Calculated properties

When SnCdZn2O4 (Imm2, No. 44) is calculated with SCAN, the electron band mass is 0.66 m₀.

When Ti2Sc2O7 (Fd-3m, No. 227) is calculated with r2SCAN, the electron band mass is 1.21 m₀.

We ran PBEsol on CsRbAg6Te4 (C2/m) and found that its electron band mass is 0.66 m₀.

When Pb3P2Se6 (P-3, No. 147) (-2% uniaxial strain along [1-100]) is calculated with r2SCAN, the electron band mass is 0.41 m₀.

We ran r2SCAN+rVV10 on r-BN (R3m, No. 160) (at 6 GPa) and found that its electron band mass is 0.45 m₀.

When rhombohedral AlBiO3 (+2.4% uniaxial strain along [11-20]) is calculated with PBEsol, the electron band mass is 0.38 m₀.

We ran PBEsol on Sn2CaSrO6 (P4/mmm, No. 123) and found that its electron band mass is 0.21 m₀.

We ran HSE06 on RbAgPtF6 (P312) (remark: doubtful) and found that its electron band mass is 4.89 m₀.

When C6F8O4 (P-1, No. 2) (-3% uniaxial strain along [100]) is calculated with rVV10 (remark: doubtful), the electron band mass is 4.35 m₀.

When C4H8N10O8 (P-1, No. 2) (at 3 GPa) is calculated with r2SCAN+D3(BJ) (remark: doubtful), the electron band mass is 3.96 m₀.

We ran PBEsol on AgRbCsAs (P2_1/m, No. 11) (remark: doubtful) and found that its electron band mass is 0.35 m₀.

We ran r2SCAN on AlGa2In3P6 (Pm, No. 6) (at 3 GPa) and found that its electron band mass is 0.32 m₀.

When delafossite InAgO2 (R-3m, No. 166) (-3% biaxial strain in the (11-20) plane, other dimensions held) is calculated with GAM, the electron band mass is 0.29 m₀.

When Cd3BeSSe3 (P3m1) is calculated with PBEsol, the electron band mass is 0.10 m₀.

When Al6InP2As5 (Imm2, No. 44) (on the lattice of GaAl6P2As5) is calculated with PBEsol (remark: doubtful), the electron band mass is 0.35 m₀.

We ran PBEsol+D3 on CaZnAs (C2/m) and found that its electron band mass is 0.39 m₀.

When SnCsF3 (R3c, No. 161) (on the lattice of CsPbF3) is calculated with LAK (remark: doubtful), the electron band mass is 0.92 m₀.

We ran r2SCAN+rVV10 on ZrGeO4 (Pmmm) and found that its electron band mass is 0.31 m₀.

When BiO2 (C2/c) (+1.5% biaxial strain in the (100) plane) is calculated with optB88-vdW, the electron band mass is 0.85 m₀.

When C14H4S12 (P2_1, No. 4) is calculated with LDA (remark: doubtful), the electron band mass is 5.01 m₀.

When CF5NS2 (P-1, No. 2) (+2% biaxial strain in the (100) plane, other dimensions held) is calculated with LDA (remark: doubtful), the electron band mass is 5.56 m₀.

When Si2H7N3O2 (P-1, No. 2) is calculated with TASK (remark: doubtful), the electron band mass is 4.82 m₀.

When ZnCdMg2S4 (P3m1, No. 156) (+2.4% biaxial strain in the (0001) plane, other dimensions held) is calculated with PBEsol, the electron band mass is 0.20 m₀.

We ran rVV10 on Nb2Re2S7Te (Pm) and found that its electron band mass is 1.56 m₀.

We ran vdW-DF-C09 on CsK3S2 (P-4m2) and found that its electron band mass is 0.34 m₀.

We ran rVV10 on C4H4N8O2 (P2_1/c, No. 14) (+2.4% uniaxial strain along [001], other dimensions held) (remark: doubtful) and found that its electron band mass is 5.09 m₀.

When Mg8SnSi3O16 (Pm) is calculated with PBEsol, the electron band mass is 0.52 m₀.

We ran r2SCAN on InAl2Cu4BS8 (C2, No. 5) (+1% biaxial strain in the (001) plane, other dimensions held) and found that its electron band mass is 0.24 m₀.

When MnNiF6 (R-3) is calculated with HSE06, the electron band mass is 2.26 m₀.

When HgS (I-4m2) is calculated with HSE03 (remark: doubtful: the gap is so narrow that the bands may be inverted), the electron band mass is 0.02 m₀. In the lab, HgS (zinc blende, F-43m) shows an electron mass of 0.05 m_e.

We ran PBEsol on SnSeO5 (C2/c, No. 15) and found that its electron band mass is 0.46 m₀.

We ran HISS on BiAuTe (C2/c, No. 15) and found that its electron band mass is 0.31 m₀.